Calculated properties

r2SCAN+D4 predicts that AlIMoO<sub>7</sub> (P3, trigonal) has a density of 3.93 g/cm³ and an energy above competing phases of 54 meV/atom.
DFT (r2SCAN) gives Li<sub>3</sub>Pt<sub>2</sub>Sb<sub>2</sub> (P-4m2, tetragonal) (spin polarisation off) a density of 9.00 g/cm³, a cohesive energy of 3.74 eV/atom and a states at Fermi level of 0.40 per eV per atom.
DFT (r2SCAN) gives NaMn2O4 (Pnma) a density of 4.66 g/cm³, an energy above competing phases of -14 meV/atom and a cohesive energy of 4.79 eV/atom.
DFT (r2SCAN) predicts that CaCuPt2O6 (Cmmm) has a density of 8.48 g/cm³, an energy above competing phases of -7 meV/atom and a cohesive energy of 4.69 eV/atom.
DFT (r2SCAN) gives CuInMgRh (F-43m, cubic) a density of 8.10 g/cm³, a cohesive energy of 3.69 eV/atom and a states at Fermi level of 0.41 per eV per atom.
DFT (r2SCAN) predicts that MnF4 (I4/mmm) has a density of 3.77 g/cm³ and a cohesive energy of 3.81 eV/atom.
r2SCAN+rVV10 predicts that BiGaO<sub>3</sub> (Cm, monoclinic) has a density of 8.49 g/cm³, an energy above competing phases of 18 meV/atom and a cohesive energy of 4.57 eV/atom.
DFT (r2SCAN) predicts that KLiNi<sub>2</sub>O<sub>4</sub> (C2/m, monoclinic) has a density of 4.75 g/cm³, an energy above competing phases of 64 meV/atom and a cohesive energy of 4.27 eV/atom.
r2SCAN+rVV10 gives ClHfS (Pmmn, orthorhombic) a density of 6.29 g/cm³, an energy above competing phases of 28 meV/atom, a cohesive energy of 5.60 eV/atom and a states at Fermi level of 0.33 per eV per atom.
DFT (r2SCAN) gives hexagonal NiO<sub>3</sub>Sr a density of 5.44 g/cm³ and a cohesive energy of 4.93 eV/atom.
r2SCAN+U gives NaO<sub>8</sub>V<sub>4</sub> (Cm, monoclinic) a density of 4.12 g/cm³.
DFT (r2SCAN) gives BiEu<sub>2</sub>Pt (Cmcm, orthorhombic) a density of 10.01 g/cm³, an energy above competing phases of 166 meV/atom, a cohesive energy of 4.01 eV/atom and a states at Fermi level of 0.87 per eV per atom.
r2SCAN+U gives NiO<sub>6</sub>TiW (P312, trigonal) a density of 6.63 g/cm³ and an energy above competing phases of 91 meV/atom.
DFT (r2SCAN) gives Pd<sub>2</sub>Si<sub>2</sub>Y (I4/mmm, tetragonal) a density of 7.01 g/cm³, a cohesive energy of 5.31 eV/atom and a states at Fermi level of 0.42 per eV per atom.
r2SCAN+rVV10 gives AsI<sub>3</sub>Ra<sub>3</sub> (I4<sub>1</sub>32, cubic) a density of 5.42 g/cm³, an energy above competing phases of 46 meV/atom and a cohesive energy of 3.54 eV/atom.
r2SCAN+U gives CsO<sub>8</sub>S<sub>2</sub>V (P-3, trigonal) a density of 3.40 g/cm³ and an energy above competing phases of -49 meV/atom.